First-principles data

Within EAM (force field), rhombohedral WTa$_{7}$ in R$\bar{3}$m is found to have a mean atomic volume of 18 Å^3/atom.
Within DFT-PBEsol, monoclinic Al$_{2}$InMg$_{2}$ in P2/m is found to have a mean atomic volume of 20 Å^3/atom.